DFT results

compound & space group & functional & result \\
\hline
PaCuSi & P63/mmc & r2SCAN & volume 18.2 Å³/atom \\
LiMgCuAl & F-43m & r2SCAN & formation energy -0.20 eV/atom \\
hexagonal RaSnO$_{3}$ & P6$_{3}$/mmc, #194 & r2SCAN & volume 15.1 Å³/atom \\
La2NiSi & Pmc21 & r2SCAN & formation energy -0.56 eV/atom \\
orthorhombic Na$_{3}$HI$_{2}$ & Pnma, #62 & HSE06 & theoretical band gap 4.45 eV \\
monoclinic VSiO$_{3}$ & C2/c, #15 & HSE06 & theoretical band gap 3.45 eV \\
Y7MoSi8O28 & P1 & HSEsol & density 4.25 g/cm³; energy above competing phases 35 meV/atom \\
tetragonal Cd$_{3}$BeTe$_{4}$ & I-42m, #121 & r²SCAN+rVV10 & shear modulus 18 GPa; Young's modulus 48 GPa \\